Computed values

HF with trifluoroacetic acid, 235 °C, 3000 Pa; B3LYP-D3(BJ) (remark: the pressure is the additive's, beside 1,000 Pa of HF); helper's saddle energy on nitride: -0.46 eV; helper's saddle energy on oxide: 0.26 eV